First-principles data

- Mg3PdO2(BO3)2 (space group C2/m, No. 12): r2SCAN shifted to the HSE06 gap onset of direct absorption at 1 per μm 3.07 eV, computed onset above band gap 0.13 eV, onset of direct absorption at 10 per μm 3.12 eV, direct absorption at 589 nm 0.00 per μm, efficiency of an ideal solar cell 0.5 μm thick by direct absorption 3.6 %
- Li2LaAlH8 (space group P-1): r2SCAN shifted to the HSE06 gap onset of direct absorption at 1 per μm 3.53 eV, computed onset above band gap 0.89 eV, onset of direct absorption at 10 per μm 3.80 eV, direct absorption at 589 nm 0.00 per μm, efficiency of an ideal solar cell 0.5 μm thick by direct absorption 2.7 %
- C6H4AgN3O3 (space group P-1): r2SCAN+rVV10 field gradient Vzz (Ag) 11.6 ×10²¹ V/m², field gradient's asymmetry (Ag) 0.82
- Hf2Pd4Cu3 (space group C2/m, No. 12): r2SCAN meta-GGA volume 14.9 Å³ per atom
- Mg3AgZn2 (space group Cmmm, No. 65): r2SCAN meta-GGA colour CIELAB (L*) 94, colour CIELAB (a*) 1, colour CIELAB (b*) 2, colour CIELAB (C*) 2
- BaCuSnP (space group P4/nmm, No. 129): r2SCAN+rVV10 volume 25.2 Å³ per atom
- LiGeSbO5 (space group C2/c, No. 15): r2SCAN meta-GGA volume 11.7 Å³ per atom
- V2FeRh (space group P4/mmm, No. 123): r2SCAN+SOC magnetic anisotropy constant -0.91 MJ/m³, magnetic anisotropy energy -0.099 meV per magnetic atom, spin magnetisation 0.18 T
- Sr3CuPtO6 (space group C2/c, No. 15): r2SCAN shifted to the HSE06 gap refractive index at 589 nm (along b) 2.04, refractive index at 589 nm (at 36° from c) 2.05, refractive index at 589 nm (at 37° from a) 2.20
- Sc4Pd7Ge6 (space group Im-3m, No. 229): r2SCAN meta-GGA interband ε2 (3 eV) 13, interband ε2 (5 eV) 8.0
- AgCoS2 (space group R-3m): r2SCAN meta-GGA electron mass (in the ab plane) 0.49 m_e, electron mass (along c) 0.39 m_e
- La3SiBr3 (space group I4_132, No. 214): HSE06 hybrid DFT computed band gap 0.00 eV